tetragonal Ag4 As3 Ba2 Sb1 in P-4m2, no. 115 | r2SCAN | electric field gradient V_zz at Ba: 2.75 ×10²¹ V/m² | asymmetry parameter of the electric field gradient at Ba: 0.21 | magnitude of C_Q(Ba): 15.7 MHz | highest NQR transition frequency for Ba: 7.91 MHz | electric field gradient V_zz at Sb: -31.7 ×10²¹ V/m² | asymmetry parameter of the electric field gradient at Sb: 0.00
monoclinic Bi1 O6 Sb1 Sr2 in C2/m, no. 12 | r2SCAN shifted to the HSE06 gap with spin–orbit coupling | direct optical absorption onset E_onset at 1 μm⁻¹: 3.74 eV | calculated absorption edge offset above E_g: 0.85 eV | direct optical absorption onset E_onset at 10 μm⁻¹: 3.77 eV | direct-transition absorption coefficient α(589 nm): 0.00 per μm | ideal PCE at 0.5 μm absorber thickness (direct transitions only): 0.3 %
tetragonal In1 Ru3 Y4 in P4/mmm, no. 123 | r2SCAN | nearest-neighbour Y–Ru distance: 2.95 angstrom | nearest-neighbour Y–In distance: 3.09 angstrom
orthorhombic Al3 La5 Pt2 in Cmcm, no. 63 | r2SCAN | nearest-neighbour Pt–Al distance: 2.50 angstrom | nearest-neighbour La–Pt distance: 2.93 angstrom | nearest-neighbour La–Al distance: 3.20 angstrom